Simulation summary

Formula; Symmetry; System; Theory; Remark; Result
niobium disilicide; P6₂22; freestanding 0.82-nm-diameter nanowire oriented along the [10-10] direction, 30 atoms/cell, cell formula Nb₁₀Si₂₀; RPBE on rescaled r²SCAN geometries; this method missed its lab check on elements' work functions; work function 4.05 eV
gaseous TaCl4(hfac); -; name: tetrachloro(hexafluoroacetylacetonato)tantalum; ωB97X-D3(BJ); -; "Hirshfeld charge on the Ta atom 0.62 e; least positive Hirshfeld charge on one Cl atom -0.17 e; most positive Hirshfeld charge on one Cl atom -0.10 e; Hirshfeld charge on the hexafluoroacetylacetonato ligand -0.08 e"
surface reaction Ir(CH₂CHCH₂)₃_ads → Ir(CH₂CHCH₂)₂(CH₂CHCH)_ads + H_ads on Ir(111) with 5.6 × 10¹⁴ cm⁻² of preadsorbed NH; -; A = 1.61 nm²; harmonic transition-state theory on RPBE//rev-vdW-DF2; "the layer has a lower arrangement that the search missed; the search may have missed a lower arrangement of the layer; may be too fast, as any rise to the separated fragments isn't counted"; log10 of the reaction probability per collision from the gas (300 °C, if the layer doesn't block it) -18.4
(101)-oriented alpha-cristobalite SiO₂ with 4.9 Q3 Si-OH surface sites per nm²; -; "band of the Si-O stretch of OH bonded to Si (mixed with the bend of OH bonded to Si; motion of the slab's own bonds; 7 modes per cell) at the reacting site before the step O-SiMe3* + Al2Me6 → O-Al2Me5* + SiMe4 (earlier: SiMe3(NMe2) binds at O-H and loses NMe2 as HNMe2), simulation cell of 1.6 nm²"; r²SCAN+rVV10; such values missed their lab check in r2SCAN+rVV10; "harmonic wavenumber of the band's lowest mode 889 cm-1; harmonic wavenumber of the band's highest mode 975 cm-1; harmonic wavenumber (as seen by a field normal to the surface) 931 cm-1; harmonic wavenumber (as seen by a field parallel to the surface) 912 cm-1"
zirconium disilicide; Cmcm; vacancy-mediated migration of bismuth, Si-site substitution with a V_Si partner, c < a < b setting; RPBE on r²SCAN geometries; not checked against measurements; solute-vacancy binding energy (positive if they attract) 0.42 eV
amorphous indium zinc oxide with an atomic In:Zn ratio of 2:1; -; random atom, defect-free; HSE06 ΔSCF on r²SCAN geometries; "not checked against measurements; a learned potential made the glass"; "core-level O 1s binding-energy shift (relative to its element's mean in the defect-free film, mean over 64 sites) 0.00 eV; core-level O 1s binding-energy shift (relative to its element's mean in the defect-free film, lowest of 64 sites) -0.70 eV; core-level O 1s binding-energy shift (relative to its element's mean in the defect-free film, highest of 64 sites) 0.62 eV; scatter (1σ) of the core-level O 1s binding-energy shift (over 64 sites) 0.32 eV; core-level O 1s binding-energy shift (relative to its element's mean in the defect-free film, mean over the 4 sites where it's bonded to 2 In and 1 Zn) -0.31 eV; core-level O 1s binding-energy shift (relative to its element's mean in the defect-free film, mean over the 9 sites where it's bonded to 2 In and 2 Zn) 0.05 eV"
(010)-oriented β-Ga₂O₃ with a hydroxylated surface, 5.8 terminal and 5.8 bridge-bonded OH per nm²; -; "reaction O-SnMe(NMe2)2* + H2O → O-SnMe(NMe2)(OH)* + HNMe2 (co-reactant's ligand exchange; following O-H* + SnMe(NMe2)3 → O-SnMe(NMe2)2* + HNMe2; the grafted Sn is bonded to one O and one OH of the surface), surface supercell of 1.37 nm²"; transition-state theory on ωB97M-V//r²SCAN+rVV10; "r2SCAN+rVV10 missed its lab check on barriers; a higher saddle may lie on the way; the barrier may be largely the molecule's release from another site"; "log10 of the rate constant of crossing the barrier in s⁻¹ (from the adsorbed state, 300 °C) 5.0; log10 of the rate constant of crossing the barrier in s⁻¹ (from the adsorbed state, 400 °C) 6.1"
elementary step WCl₅(ads) + H(ads) → WCl₄(ads) + HCl(ads) on tetragonal WSi₂(112) (Si termination) precovered with 7.2 H nm⁻²; -; A = 1.24 nm²; harmonic transition-state theory on rev-vdW-DF2; "this method missed its lab check on clean surfaces' barriers; the layer rearranges into a higher form than its reference, and a lower one may exist; the barrier may be too low, as DFT didn't follow the whole path; DFT didn't follow the whole path; may be too fast, as any rise to the separated fragments isn't counted"; "log10 of the forward rate constant in s⁻¹ (200 °C, per site at unit coverages) -1.0; log10 of the forward rate constant in s⁻¹ (300 °C, per site at unit coverages) 1.5; log10 of the forward rate constant in s⁻¹ (400 °C, per site at unit coverages) 3.2"
Si–H bond breaking in the silicon cluster model Si(SiH₃)(OH)₂–H by the OH⁻ anion and N(CH₃)₄⁺ cation in aqueous solution; -; 1 M pre-complexed etchant, +3 explicit H2O, associative route; LC-ωPBE-D3(BJ)/SMD//B3LYP-D4; this method missed its lab check; "Gibbs energy barrier at 25 °C (largest rise from the reactants or any minimum reached first) 45.1 kJ/mol; log10 of the Eyring rate per bond in s⁻¹ (25 °C, 1 mol/L of preassociated etchant) 4.9"
a single Zr adatom on Au(111); -; -; r²SCAN+rVV10; -; "distance to the nearest Au atom (at the easiest hop's saddle) 2.54 Å; height above the clean surface's outermost atom (at the easiest hop's saddle) 1.73 Å; Bader charge (at the easiest hop's saddle) 1.58 e; magnitude of its Hirshfeld spin moment (at the easiest hop's saddle) 0.35 μB"
amorphous In-Zn oxide (In:Zn = 5:1); -; "H atom (of a hydroxyl; nearest O at 0.968 and 2.11 Å; its O has In at 2.13 Å (which has 6 O), In at 2.29 Å (5 O), In at 2.36 Å (6 O)) at interstitial H (charge +1; as a hydroxyl; nearest metals In at 2.5 Å, In at 2.6 Å, In at 2.7 Å, In at 2.8 Å and In at 3.2 Å)"; HSE06 on r²SCAN geometries; "such values missed their lab check, which had only other elements; a learned potential made the glass"; "quadrupole coupling C_Q of ²H 0.294 MHz; field-gradient asymmetry η 0.04"
initially bare Al(100), then modified (added Cl: 3.1 per nm²); -; recoil ejection of AlCl from the surface, kick along the outward normal to the group fragment of 1 Al and 1 Cl as a whole with ligands that it shared with its neighbours, which has 6 Al-Al and 1 Cl-Al bonds to the surface and whose Al lies 3.98 Å below the highest atom, 1.27 nm² cell at 0 K, one trajectory after a recoil of 4.351 eV; r²SCAN molecular dynamics; -; "gain in potential energy (at 15.17 fs) 0.48 eV; gain in potential energy (at 31.4 fs) 1.23 eV; gain in potential energy (at 49.19 fs) 1.75 eV; gain in potential energy (at 67.57 fs) 2.14 eV; gain in potential energy (at 93.01 fs) 2.71 eV; gain in potential energy (at 120.28 fs) 3.16 eV"